First-principles data

CHCHCHC(CH)CHC(a) → CCHCHC(CH)CHC(a) + H(a) on the Ru(0001) facet / optB88-vdW//rev-vdW-DF2 (remark: not checked against measurements) / surface reaction energy ΔE, each adsorbate in its own cell -0.31 eV
the reaction MoO(OH)Br2* → MoO2Br2* + H* on Si-terminated tetragonal MoSi2(112) / RPBE//rev-vdW-DF2 (remark: this method puts whole depositions too far uphill; the surface itself rearranges) / surface reaction energy ΔE, each adsorbate in its own cell -0.27 eV
a-HfO$_{2}$, reaction Hf-O + HF → Hf-F + H-O of one molecule with one Hf-O bond, bond selected as typical, Hf–O distance 2.01 Å, first shell of 5 O for the attacked Hf and 3 Hf for the leaving O, Hf–O–Hf angles involving the bond 104°, 137° / r²SCAN+rVV10 (remark: this method missed its lab check on reaction energies; a learned potential made the glass; other bonds change too; the search is unsure in glasses with a metal; the molecule splits at another bond first; the attacked bond doesn't fully break) / net reaction energy E$_{rxn}$ (reference: molecule in vacuum and empty glass matrix, negative values favorable) -0.26 eV
otherwise H-terminated Ge(001)-(2×1), reaction GeH2(g) → GeH2* (addition to dangling bonds; the Ge atom bridges the two sites) at the two atoms of one dimer (bare Ge and bare Ge), 2.56 nm² surface cell / HSE06-D3(BJ)//r²SCAN+rVV10 with a ωB97M-V cluster correction (remark: not checked against measurements) / ΔE$_{rxn}$ from the separated reactants to the product -2.41 eV
the reaction SiH2(CH3)2* → SiH2CH3* + CH3* on Co(0001) / RPBE//rev-vdW-DF2 (remark: not checked against measurements) / surface reaction energy ΔE, each adsorbate in its own cell -0.71 eV
amorphous Al$_{2}$O$_{3}$ with 7.2×10¹⁴ OH/cm², reaction B2H6 → B2H6* (in which its B-H bond parts), 1.11 nm² supercell / ωB97M-V//r²SCAN+rVV10 (remark: not checked against measurements; one patch of a glass that a learned potential made; other bonds change too; the slab has a lower form) / ΔE, separated reactants → adsorbed products -0.94 eV
cyclo[C(CH)CCHCHCH]* → cyclo[C(CH)CCCHCH]* + H* on Si-terminated PtSi(011) (b < a < c) / rev-vdW-DF2 (remark: not checked against measurements) / surface reaction energy ΔE, each adsorbate in its own cell 0.51 eV
surface reaction CH$_{2}$CHCCH(ads) + O(ads) → CHCHCCH(ads) + OH(ads) on Ir(211) / r²SCAN+rVV10//rev-vdW-DF2 (remark: not checked against measurements) / surface reaction energy ΔE, each adsorbate in its own cell 0.00 eV
scission of surface-bound CHOH into surface-bound CH and OH on the Al/Sc termination of Al$_{3}$Sc(111) / optB88-vdW//rev-vdW-DF2 (remark: not checked against measurements) / surface reaction energy ΔE, each adsorbate in its own cell -1.48 eV
a-Si$_{3}$N$_{4}$ with 4.3 NH$_{2}$/nm² and 4.3 NH/nm², reaction N-H* + SiMe3Cl → N-SiMe3* + HCl (SiMe3Cl = chlorotrimethylsilane), 1.16 nm² supercell / rev-vdW-DF2//r²SCAN+rVV10 (remark: not checked against measurements; its edge-sharing tetrahedra may be unusually reactive; one patch of a glass that a learned potential made; the adsorbed by-product has given its proton to another atom; the slab has a lower form) / ΔE, separated reactants → adsorbed products -0.61 eV / desorption energy of the gaseous by-product 0.75 eV
decomposition of surface-bound Ta(CH$_{3}$)Cl$_{2}$ to surface-bound TaCl$_{2}$ and CH$_{3}$ on aluminum-terminated Al$_{3}$Ta(110) / rev-vdW-DF2 (remark: this method puts whole depositions too far uphill) / surface reaction energy ΔE, each adsorbate in its own cell 0.19 eV
cleavage of hydrogen from surface-bound CH$_{3}$C(CH$_{3}$)NCCH$_{2}$, with CH$_{3}$C(CH$_{2}$)NCCH$_{2}$ and H both staying adsorbed, on CoSi$_{2}$(111) terminated by silicon / RPBE//rev-vdW-DF2 (remark: not checked against measurements) / surface reaction energy ΔE, each adsorbate in its own cell 0.06 eV
OSG (SiCOH) with a Si-CH$_{2}$-Si to Si-O-Si ratio of 1:3 (Si$_{32}$C$_{16}$O$_{48}$H$_{32}$ cell), reaction Si-O + NH3 → Si-NH2 + H-O of one molecule with one Si-O bond, for one representative 1.62 Å Si–O bond, attacked Si coordinated by 4 O, leaving O by 2 Si, Si–O–Si angle 136° / PBE0-D3(BJ) on r²SCAN+rVV10 geometries (remark: the same calculation in r2SCAN+rVV10 missed its lab check on reaction energies; the glass is a bond-switching model) / net reaction energy E$_{rxn}$ (reference: molecule in vacuum and empty glass matrix, negative values favorable) 1.22 eV
reaction Rh(hfac)* + O* → Rh* + CF3C(O)2CHC(CF3)O* on Rh(211), hfac: hexafluoroacetylacetonate / optB88-vdW//rev-vdW-DF2 (remark: this method puts whole depositions too far uphill) / surface reaction energy ΔE, each adsorbate in its own cell 0.93 eV
the reaction cyclo[CH(SiH2)CHCHCHCH]* → cyclo[CH(SiH)CHCHCHCH]* + H* on Si-terminated IrSi(011) (axes b < a < c) / RPBE//rev-vdW-DF2 (remark: not checked against measurements) / surface reaction energy ΔE, each adsorbate in its own cell -0.04 eV
clean molybdenum (110) surface, reaction C6H6N* + H2 → aniline + H* at a full inhibitor layer of aniline (bound by aniline → C6H6N* + ½ H2; 2.6 per nm²), 1.54 nm² supercell / optB88-vdW//r²SCAN+rVV10 (remark: r2SCAN+rVV10 missed its lab check on layers' densities and losses) / ΔE, separated reactants → adsorbed products -0.04 eV / overall reaction energy, separated reactants to separated products 2.02 eV / reaction energy from the separated reactants to the separated products, with the surface annealed 1.67 eV / desorption energy of the gaseous by-product 2.07 eV
amorphous SiO$_{2}$ with 4.1×10¹⁴ OH/cm², reaction O-H* + MoOCl4 → O-MoOCl3* + HCl at a full inhibitor layer of acetic acid (bound by AcOH + OH* → C2H3O2* + H2O; 3.4 per nm²), 1.45 nm² supercell / optB88-vdW//r²SCAN+rVV10 (remark: not checked against measurements; one patch of a glass that a learned potential made; the slab has a lower form) / ΔE, separated reactants → adsorbed products -0.03 eV
amorphous Ta$_{2}$O$_{5}$ with 4.7×10¹⁴ OH/cm², reaction O-H* + Mo(NMe2)4 → O-Mo(NMe2)3* + HNMe2 (with further changes of bonds; Mo(NMe2)4 = tetrakis(dimethylamido)molybdenum), 1.27 nm² supercell / optB88-vdW//r²SCAN+rVV10 (remark: not checked against measurements; one patch of a glass that a learned potential made; other bonds change too; the slab has a lower form) / overall reaction energy, separated reactants to separated products -2.38 eV
H-terminated Si(100)-(2×1), one H per surface dimer atom, reaction GeCl4 → GeCl3* + Cl* (opening one of the surface's Si-Si bonds), 1.18 nm² supercell / HSE06-D3(BJ)//r²SCAN+rVV10 (remark: not checked against measurements) / ΔE, separated reactants → adsorbed products -1.07 eV
dissociation of SiIN(C(CH$_{3}$)(NCH$_{3}$))(CH$_{3}$)* into Me-amd* and SiI* on Ni/Si-terminated NiSi(111), Me-amd: N,N'-dimethylacetamidinate / rev-vdW-DF2 (remark: not checked against measurements) / surface reaction energy ΔE, each adsorbate in its own cell -0.85 eV
CH$_{3}$CH$_{2}$CHC* dissociation to CH$_{3}$CHCHC* + H* on the RhAl(110) surface exposing both Al and Rh / optB88-vdW//rev-vdW-DF2 (remark: not checked against measurements) / surface reaction energy ΔE, each adsorbate in its own cell 0.22 eV
Si$_{27}$C$_{18}$O$_{45}$H$_{54}$ model of porous organosilicate glass (SiCOH) with two methyls for every three silicon atoms, reaction Si-CH3 + HF → Si-F + CH4 of one molecule with one Si-CH3 bond, at one 1.84 Å bond picked for a low transition state, with the attacked Si bonded to O at 1.62, O at 1.62, O at 1.63 and C at 1.84 Å, and the leaving C to H at 1.09, H at 1.10, H at 1.10 and Si at 1.84 Å at angles of 110°, 111° and 111° to the bond / r²SCAN on r²SCAN+rVV10 geometries (remark: the same calculation in r2SCAN+rVV10 missed its lab check on reaction energies; the glass is a bond-switching model) / net reaction energy (zero at infinitely separated molecule and glass, byproduct evolved as free gas, exothermic negative) -1.65 eV
reaction Ti(N(CH3)2)2(Cp)* → Ti(N(CH3)2)(Cp)* + N(CH3)2* on N/Ti-terminated TiN(100) / rev-vdW-DF2 (remark: this method puts whole depositions too far uphill) / surface reaction energy ΔE, each adsorbate in its own cell 0.55 eV
decomposition AlCl$_{2}$* → AlCl* + Cl* over Al-terminated γ-TiAl(110) / RPBE//rev-vdW-DF2 (remark: this method puts whole depositions too far uphill) / surface reaction energy ΔE, each adsorbate in its own cell 0.21 eV